crystal  case  theory  remark  initial-state In 1s core-level shift (CLS) from the mean In binding energy in the defect-free film [eV]  ΔE_B(In 1s, initial state) with respect to the same site in the defect-free cell [eV]
amorphous In-Ga-Zn oxide (In:Ga:Zn = 10:1:1)  In atom (bonded to 6 O; 3.38 Å from the defect) at an O vacancy (charge +2; the missing O was bonded to 2 In and 1 Zn; nearest metals In at 2.1 Å, Zn at 2.2 Å, In at 2.6 Å, In at 3.3 Å and In at 3.4 Å)  r2SCAN  not checked against measurements; a learned potential made the glass; without the cell's charged background, about 0.2 eV higher per unit of positive charge; with the core hole its sign may differ  0.10  -0.14